SG4 gives Sc₄RhCu₂Ga in R-3m (remark: doubtful: it includes the strain energy of another functional's geometry) a formation enthalpy of -0.55 eV/atom.
vdW-DF-cx gives the (11-20) surface of AlB2-type BaGa2 in P6/mmm (13.1 Å film) a density of states N(E) averaged over approximately EF ± 0.2 eV of 0.793 states/eV per atom.
HSE06 predicts that a (100) film of Fe2Pt2Ni5 (about 12 Å thick (on the ordered crystal's own axes), with Co for the outermost Ni) has a calculated band-gap energy of 0.00 eV.
r²SCAN gives Ir₂PbGe in Pmc2₁ a density of 14.73 g/cc, an average nearest-neighbor distance of 2.488 Å, an a of 3.807 Å, a cell parameter along the b axis of 6.926 Å, a lattice constant c of 5.679 Å and an average nearest-neighbor distance around Ge (CN = 6) of 2.673 Å.